Calculated properties

Crystal, System, Functional, Remark, "Ionization energy of occupied level 12, counted from the highest, degenerate levels grouped [eV]", "Ionization energy of occupied level 13, counted from the highest, degenerate levels grouped [eV]", "Ionization energy of occupied level 14, counted from the highest, degenerate levels grouped [eV]", "Ionization energy of occupied level 15, counted from the highest, degenerate levels grouped [eV]"
gaseous nPrCHO, name: butanal, G0W0@ωB97X-D3(BJ)//ωB97X-D3(BJ), not checked against measurements, 20.7, 23.4, 25.6, 32.3
gaseous BCl2(NHMe), name: dichloro(methylamino)borane, G0W0@ωB97X-D3(BJ)//ωB97X-D3(BJ), not checked against measurements, 22.9, 25.1, 25.9, 28.7